Calculated properties

Sn2AsPS6 [R3]
functional: LAK
remark: doubtful: it includes the strain energy of another functional's geometry
E_form: -0.3 eV atom⁻¹

ordered AlP₀.₂₅As₀.₅Sb₀.₂₅ [R3m, No. 160]
functional: MS0
E_form: -0.5 eV atom⁻¹

vanadium trichloride [R-3c, No. 167]
functional: hybrid DFT (HSE06)
E_form: -1.6 eV atom⁻¹
experiment: VCl3 (BiI3 type, R-3): formation enthalpy = -581 kJ/mol

HfV₃N₄ (hafnium vanadium nitride) [Pmm2, No. 25]
functional: DFT (LDA)
remark: doubtful: it includes the strain energy of another functional's geometry
E_form: -1.6 eV atom⁻¹

Ag2Zn2AlInSe6 [P1]
functional: DFT (r2SCAN)
E_form: -0.7 eV atom⁻¹

SbRuF₆ [R-3, No. 148]
functional: DFT-PBEsol
E_form: -1.8 eV atom⁻¹

intermetallic CsRb₂Au₃Bi₂ [R-3m, No. 166]
functional: MS0
E_form: -0.4 eV atom⁻¹

ordered Cs₀.₅K₀.₅TlO [Cm, No. 8]
functional: DFT (r2SCAN)
E_form: -1.1 eV atom⁻¹

CrZrWN₃ (chromium zirconium tungsten nitride) [P3m1, No. 156]
functional: DFT-PBEsol
E_form: -0.8 eV atom⁻¹

NaAu₃HfTe₄ (sodium gold hafnium telluride) [P-43m, No. 215]
functional: AM05+SOC
remark: doubtful: it includes the strain energy of another functional's geometry
E_form: -0.4 eV atom⁻¹

Ca2Rh [I4/mmm]
functional: DFT (LDA)
E_form: -0.3 eV atom⁻¹

BiSb₃O₈ [C2, No. 5]
functional: DFT-PBEsol
E_form: -1.4 eV atom⁻¹

NiY2GeO6 [R-3]
functional: r2SCAN+rVV10
E_form: -2.8 eV atom⁻¹

intermetallic Ag₂CuZn [P4mm, No. 99]
functional: hybrid DFT (HSE06)
E_form: 0.0 eV atom⁻¹

Hf2HgI2Br2 [C2/m]
functional: DFT-PBEsol
E_form: -0.9 eV atom⁻¹

Ag₂CdGeCl₆ [R3, No. 146]
functional: DFT-PBEsol
E_form: -0.7 eV atom⁻¹

KLi2Sb [Fm-3m]
functional: hybrid DFT (HSE06)
E_form: -0.6 eV atom⁻¹

LiAlTe2 [P-3m1]
functional: SCAN+rVV10
E_form: -0.7 eV atom⁻¹

intermetallic PtAuAg₂ [R3m, No. 160]
functional: hybrid DFT (HSE06)
E_form: 0.0 eV atom⁻¹

Y₂S (yttrium sulfide) [P4/nmm, No. 129]
functional: hybrid DFT (HSE06)
remark: doubtful: it includes the strain energy of another functional's geometry
E_form: -1.5 eV atom⁻¹

ZnGa₂SiN₄ [I-42m, No. 121]
functional: PET-OMat-S (machine-learned potential)
E_form: -0.7 eV atom⁻¹

intermetallic Mo₂AlRh [P4/mmm, No. 123]
functional: PET-MAD-S 1.6 (machine-learned potential)
E_form: -0.3 eV atom⁻¹

ScAl₃AsS₃ [Immm, No. 71]
functional: DFT-PBEsol
E_form: -0.8 eV atom⁻¹

Co4Ti3Al [Im-3m]
functional: optB88-vdW
remark: doubtful: it includes the strain energy of another functional's geometry
E_form: -0.5 eV atom⁻¹

YAlOSe₂ [P4/nmm, No. 129]
functional: DFT-PBEsol
E_form: -2.0 eV atom⁻¹

OsTlOCl₄ [C2/m, No. 12]
functional: rVV10
E_form: -1.0 eV atom⁻¹

Cs2V2TeSSe4 [P1]
functional: r2SCAN-L
remark: doubtful: it includes the strain energy of another functional's geometry
E_form: -0.9 eV atom⁻¹

intermetallic HfZn₅ [Cmmm, No. 65]
functional: PET-MAD-S 1.6 (machine-learned potential)
E_form: -0.2 eV atom⁻¹

Hf₂Si₃C₅ [Imm2, No. 44]
functional: DFT (r2SCAN)
E_form: -0.2 eV atom⁻¹

ordered RbNa₀.₅Li₀.₅Te [P-4m2, No. 115]
functional: DFT-PBEsol
E_form: -1.0 eV atom⁻¹

intermetallic HfInSn [Cmcm, No. 63]
functional: hybrid DFT (HSE06)
E_form: -0.2 eV atom⁻¹

BaPdZn2 [R-3m]
functional: SCAN
remark: doubtful: it includes the strain energy of another functional's geometry
E_form: -0.5 eV atom⁻¹